Task: estimate the rev-vdW-DF2 result for the band of the bend of OH bonded to Si (mixed with the rock of CH3 bonded to N; antisymmetric N-C stretch of CH3 bonded to N; the highest in wavenumber of 3 such; one mode per cell) at the reacting site after the step O-H* + HfCp(NMe2)3 → O-Hf(C5H5)(NMe2)2* + HNMe2 on α-cristobalite SiO2(101) with 4.9 single silanols per nm² (1.6 nm² cell) (remark: such values missed their lab check in r2SCAN+rVV10; the product may have lower forms).
Answer: harmonic wavenumber 1177 cm-1